Computed values

| Compound | Space group | Case | Method | Remark | Result | observed |
|---|---|---|---|---|---|---|
| Y2NiZnSi2 | Pmm2 | - | r2SCAN | - | volume 18.9 Å³/atom | - |
| InAlGa2Sb4 | I-4 | - | PBEsol | - | longitudinal speed of sound in a polycrystal 4.046 km/s; transverse speed of sound in a polycrystal 2.285 km/s; elastic Debye temperature 243.2 K | - |
| AgGa3As2Te2 | P-4m2 | on the lattice of AgAl3As2Te2 | B3PW91 | - | computed band gap 0.94 eV | - |
| RhAu2Zn3 | P4/mmm | - | r2SCAN | - | density of states within about 0.4 eV of the Fermi level 0.252 states/eV per atom | - |
| TiSi3C4 | P3m1 | at 2.5 GPa | PET-OMAD-S (machine-learned potential) | - | volume 10.9 Å³/atom | - |
| SnGe3SeS2Te | Pm | - | r2SCAN+rVV10 | - | mean electron mass 0.89 m_e | - |
| Ca2PbWO6 | C2/m | - | OFR2 | - | energy of formation -2.39 eV/atom | - |
| InB3As4 | Cm | - | LDA | doubtful: it includes the strain energy of another functional's geometry | energy of formation 0.19 eV/atom | - |
| TaNi5 | P-62m | -4.5% uniaxial strain along [0001] | r2SCAN+SOC | - | energy relative to the unstrained cell 23.94 meV/atom; uniaxial stress, positive in tension -14.79 GPa | - |
| FrAgF5 | C2/m | +2% biaxial strain in the (010) plane | r2SCAN | - | lattice constant a 11.45 Å; lattice constant b 4.201 Å; lattice constant c 7.171 Å; density 5.247 g/cm³; mean distance to the nearest neighbour 2.138 Å; shortest distance from F to its first shell of neighbours 1.910 Å | - |
| lonsdaleite (C) | P6_3/mmc | started as lonsdaleite | rev-vdW-DF2 | - | computed band gap 3.31 eV | C (diamond, Fd-3m): band gap = 5.5 eV (298 K) |
| CaAg2In | Fm-3m | - | r2SCAN | doubtful | mean Fermi velocity 8.335 10⁵ m/s | - |
| InBiO4 | P2/c | +1.5% biaxial strain in the (001) plane | M11 | doubtful | computed band gap 6.21 eV | - |
| ScCuSi | P63/mmc | +0.8% biaxial strain in the (0001) plane | PET-MAD-S 1.6 (machine-learned potential) | - | energy relative to the unstrained cell 1.348 meV/atom; mean in-plane stress, positive in tension 1.698 GPa | - |
| VCo | P2_1/m | - | HSE06 | - | density of states within about 0.2 eV of the Fermi level 0.563 states/eV per atom; mean Fermi velocity 4.650 10⁵ m/s | - |
| CdHg2BeTe4 | I-4 | - | MACE-MPA-0 (machine-learned potential) | without LO-TO splitting | top optical phonon 422 cm-1 | - |
| ordered In0.5Al0.5P | I-42d | +3% biaxial strain in the (001) plane | HSE06 | - | lattice constant a 5.857 Å; lattice constant c 10.96 Å; density 3.599 g/cm³; mean distance to the nearest neighbour 2.441 Å; shortest distance from In to its first shell of neighbours 2.576 Å; longest distance from In to its first shell of neighbours 2.576 Å | - |
| Co2Ni3Ag | P4/mmm | +1.5% biaxial strain in the (001) plane | HSE06 | doubtful: the cell isn't fully relaxed | net moment 1.12 μB/atom | - |
| GaAl5N6 | P3m1 | - | r2SCAN | without LO-TO splitting | top optical phonon 878 cm-1 | - |
| NbTaRuC | P-6m2 | - | PBEsol | - | energy of formation -0.41 eV/atom | - |
| RhNiCu2 | Fm-3m | - | HSE12 | - | density of states within about 0.2 eV of the Fermi level 0.365 states/eV per atom; spin polarisation near the Fermi level -47.60 %; largest spin moment on one atom 1.527 μB | - |
| RuPt | P4/mmm | - | HISS | without LO-TO splitting | top optical phonon 220 cm-1 | - |
| CsAuPbTe2 | Cmme | - | vdW-DF3-opt2 | - | volume 38.7 Å³/atom | - |
| ScO2 | C2/m | - | HSE06 | - | computed smallest direct gap 5.479 eV | - |